C₁₀H₄Cl₆N₂ in #15 by r2SCAN+rVV10 shifted to the HSE06 gap → n(0) 1.84, clamped-ion dielectric permittivity ε(∞) 3.39, refractive index at 589 nm 1.89, static electronic birefringence 0.299, Δn at 589 nm 0.351, Abbe no. 22
BiGa2Se4 in P4/nnc by r2SCAN shifted to the HSE06 gap with spin–orbit coupling → n(0) 2.92, clamped-ion dielectric permittivity ε(∞) 8.51, refractive index at 589 nm 3.54, static electronic birefringence 0.110, Δn at 589 nm 0.256, photon energy at which the direct absorption coefficient reaches 1 μm⁻¹ 2.24 eV
SrPb₂Br₆ in #166 by r2SCAN+rVV10 shifted to the HSE06 gap → n(0) 2.04, clamped-ion dielectric permittivity ε(∞) 4.17, refractive index at 589 nm 2.12, static electronic birefringence 0.085, Δn at 589 nm 0.098, Abbe no. 18
C₁₂H₁₅Cl₂CoN₄O in #2 by r2SCAN+rVV10 shifted to the HSE06 gap → n(0) 1.82, clamped-ion dielectric permittivity ε(∞) 3.31, refractive index at 589 nm 1.87, static electronic birefringence 0.164, Δn at 589 nm 0.186, Abbe no. 20
C₁₈H₃₆Cl₄N₈O₆Pt in #2 by r2SCAN+rVV10 shifted to the HSE06 gap → n(0) 1.73, clamped-ion dielectric permittivity ε(∞) 3.00, refractive index at 589 nm 1.78, static electronic birefringence 0.174, Δn at 589 nm 0.209, Abbe no. 21
double perovskite Ba₂DySbO₆ by r2SCAN shifted to the HSE06 gap (remark: 4f levels left out) → n(0) 1.93, clamped-ion dielectric permittivity ε(∞) 3.74, refractive index at 589 nm 1.96, Abbe no. 46, photon energy at which the direct absorption coefficient reaches 1 μm⁻¹ 6.18 eV, theoretical absorption threshold measured from the band-gap energy 0.54 eV
GaSBr in #31 by r2SCAN+rVV10 shifted to the HSE06 gap → n(0) 2.14, clamped-ion dielectric permittivity ε(∞) 4.58, refractive index at 589 nm 2.22, static electronic birefringence 0.025, Δn at 589 nm 0.027, Abbe no. 20
Tl₃ErBi₂S₆ in #12 by r2SCAN+rVV10 shifted to the HSE06 gap → n(0) 3.16, clamped-ion dielectric permittivity ε(∞) 9.97, refractive index at 589 nm 3.79, static electronic birefringence 0.046, Δn at 589 nm 0.039, photon energy at which the direct absorption coefficient reaches 1 μm⁻¹ 2.13 eV
C₂₄H₁₂Br₂F₈N₆O₂ in #2 by r2SCAN+rVV10 shifted to the HSE06 gap → n(0) 1.85, clamped-ion dielectric permittivity ε(∞) 3.42, refractive index at 589 nm 1.94, static electronic birefringence 0.686, Δn at 589 nm 0.834, Abbe no. 11
LiAuCl₄ (lithium tetrachloroaurate) in #15 by r2SCAN+rVV10 shifted to the HSE06 gap → n(0) 2.07, clamped-ion dielectric permittivity ε(∞) 4.27, refractive index at 589 nm 2.20, static electronic birefringence 0.325, Δn at 589 nm 0.402, photon energy at which the direct absorption coefficient reaches 1 μm⁻¹ 2.81 eV
LiThBr5 in C2/c by r2SCAN+rVV10 shifted to the HSE06 gap → n(0) 1.81, clamped-ion dielectric permittivity ε(∞) 3.28, refractive index at 589 nm 1.86, static electronic birefringence 0.035, Δn at 589 nm 0.038, Abbe no. 26
FeZrTe in #216 by r2SCAN shifted to the HSE06 gap → n(0) 4.00, clamped-ion dielectric permittivity ε(∞) 16.0, refractive index at 589 nm 4.86, photon energy at which the direct absorption coefficient reaches 1 μm⁻¹ 2.58 eV, theoretical absorption threshold measured from the band-gap energy 0.80 eV, photon energy at which the direct absorption coefficient reaches 10 μm⁻¹ 2.63 eV
Ba₄SeCl₆ in #44 by r2SCAN+rVV10 shifted to the HSE06 gap → n(0) 1.87, clamped-ion dielectric permittivity ε(∞) 3.51, refractive index at 589 nm 1.92, static electronic birefringence 0.030, Δn at 589 nm 0.034, Abbe no. 28
RbCaBr₃ (rubidium calcium bromide) in #62 by r2SCAN+rVV10 shifted to the HSE06 gap → n(0) 1.72, clamped-ion dielectric permittivity ε(∞) 2.97, refractive index at 589 nm 1.75, static electronic birefringence 0.004, Δn at 589 nm 0.004, Abbe no. 35
PbIn₂ThTe₄ in #10 by r2SCAN shifted to the HSE06 gap with spin–orbit coupling → n(0) 3.91, clamped-ion dielectric permittivity ε(∞) 15.3, refractive index at 589 nm 4.57, static electronic birefringence 0.270, Δn at 589 nm 0.677, photon energy at which the direct absorption coefficient reaches 1 μm⁻¹ 0.95 eV
Pb₄SnF₁₀ in #166 by r2SCAN shifted to the HSE06 gap with spin–orbit coupling → n(0) 1.85, clamped-ion dielectric permittivity ε(∞) 3.44, refractive index at 589 nm 1.90, static electronic birefringence 0.001, Δn at 589 nm 0.001, Abbe no. 27